Simulation summary

compound; case; theory; remark; Al 2p core-level shift relative to the mean binding energy inside defect-free Al0.25Ga0.75N [eV]
Al2O3 layer on the (0001) surface of Al0.25Ga0.75N; "Al atom (bonded to 4 O at 1.73 to 1.81 Å; 2.2 Å from the defect's centre; 2.6 Å into the amorphous Al2O3 from the interface at the Ga face (0001) of Al0.25Ga0.75N) at an O vacancy (charge +2; 3.0 Å into the amorphous Al2O3 from the interface at the Ga face (0001) of Al0.25Ga0.75N) in a stack"; r2SCAN ΔSCF on HSE06 geometries; "atoms' shifts narrowly missed their lab check; one small model of the interface; the glass has partly ordered; the frozen core made Al's shifts 12% off in test molecules; includes this model's interface dipole"; 1.74